Calculations on the Ta-Mg pair (Ta_{Hf}–Mg_{Hf}) in monoclinic HfO2 (0 charge state, S = 1/2, symmetry close to C1) with r2SCAN on HSE06 geometries (remark: this charge is never the stable one) yield a net spin on all the Hf atoms of -0.03 electrons, a net spin on all the Mg atoms of 0.00 electrons, a net spin on all the O atoms of 1.04 electrons and a net spin on all the Ta atoms of 0.00 electrons.